{"formula": "freestanding Hf0.5Zr0.5O2 membrane with (100) faces and 6 cation layers, derived from the polar oIII polymorph (Pca2_1)", "case": "c as polar axis, alternating Hf and Zr planes, 1×2 cell, no passivation, 2 Sm for Hf with 1 O vacancy per cell of 51 Å², dopants in the sub-surface cation layer at the face lower in vacuum level before doping", "xc": "r2SCAN on r2SCAN+rVV10 geometries", "remark": "the same calculation in r2SCAN+rVV10 missed its lab check; the doped film is only metastable with the dopants in the middle; includes a rearrangement of a face with the dopants in the middle", "segregation energy from the film's middle (negative if favorable) [eV per Sm]": -0.077}
{"formula": "substrate-free ZrO2 film 6 cation layers thick, cut parallel to the (-111) plane of the monoclinic P21/c crystal", "case": "no surface passivation, Sm incorporated on Zr sites of the second cation layer from the top, 2 per 44 Å² cell along with 1 oxygen vacancy", "xc": "LDA on r2SCAN+rVV10 geometries", "remark": "the same calculation in r2SCAN+rVV10 missed its lab check; includes a move of the O vacancy to the surface", "segregation energy from the film's middle (negative if favorable) [eV per Sm]": -0.598}
{"formula": "substrate-free HfO2 film 6 cation layers thick, cut parallel to the (001) plane of the monoclinic P21/c crystal", "case": "dopants in the second cation layer: 2 Sm for Hf and 1 O vacancy in a bare 2×1 cell of 53 Å²", "xc": "one-shot HSE06 on r2SCAN+rVV10 orbitals and geometries", "remark": "the same calculation in r2SCAN+rVV10 missed its lab check; includes a move of the O vacancy to the surface; the doped film is only metastable with the dopants in the middle", "segregation energy from the film's middle (negative if favorable) [eV per Sm]": -0.446}